(2×1)-reconstructed Si(100) with OH/H-capped dimers (one of each per dimer), every OH on the same side of the row, etch step (*Si)2(*SiH)Si(OH) + H2O(g) + H2O(g) → (*Si)(*SiH)Si(OH)2 + *SiH + H2O(g) (H2O breaking the Si-Si back bond, with a second H2O as the proton's relay), 1.18 nm^2 surface supercell
functional: transition-state theory on RPBE//r²SCAN+rVV10
remark: r2SCAN+rVV10 missed its lab check on barriers; a higher saddle may lie on the way
log10 of the kinetic constant in s⁻¹ for the adsorbed molecule passing over the barrier at 25 °C: -20.0
log10 of the kinetic constant in s⁻¹ for the adsorbed molecule passing over the barrier at 250 °C: -6.4
log10 of the kinetic constant in s⁻¹ for the adsorbed molecule passing over the barrier at 600 °C: 0.8